First-principles data

MS-PBEl run on ordered LaPd2Ga0.5Al1.5 (space group No. 115) finished: DOS near E_F (about ±0.2 eV) = 0.680 states/eV per atom
PET-OMat-S (machine-learned potential) run on Sc4RuRh (space group I422), at 4 GPa finished: elastic tensor component C44 = 12.71 GPa, ν (Hill average) = 0.390, isotropic aggregate V_P = 4.999 km/s, shear sound speed (polycrystalline) = 2.123 km/s, Debye temperature derived from elastic moduli = 266.3 K
SevenNet-l3i5 (machine-learned potential) run on SrAl2SnO6 (space group No. 123) (remark: without LO-TO splitting) finished: ω_max(Γ) = 794 cm-1
PBEsol run on L12 Pt3Sn, -2% uniaxial strain along [111] finished: DOS near E_F (about ±0.2 eV) = 0.310 states/eV per atom, mean carrier speed at the Fermi energy = 3.042 10⁵ m/s, E_strained − E_unstrained = 4.216 meV per atom, uniaxial stress σ (positive in tension) = -4.327 GPa
HSE06 run on Mg2Ni3Si Laves phase finished: DOS near E_F (about ±0.2 eV) = 0.243 states/eV per atom
MACE-MPA-0+D3(BJ) (machine-learned potential) run on CaLa2O4 (space group Fd-3m) finished: isotropic aggregate V_P = 5.374 km/s, shear sound speed (polycrystalline) = 2.802 km/s, Debye temperature derived from elastic moduli = 352.8 K
BLYP run on RuCo (space group No. 51) finished: DOS near E_F (about ±0.2 eV) = 1.304 states/eV per atom, mean carrier speed at the Fermi energy = 2.949 10⁵ m/s, spin polarisation in the vicinity of the Fermi level = 12.17 %, maximum local spin moment = 0.688 μB
r2SCAN run on Sc2BiSe (space group No. 160) finished: DOS near E_F (about ±0.2 eV) = 0.604 states/eV per atom, mean carrier speed at the Fermi energy = 3.190 10⁵ m/s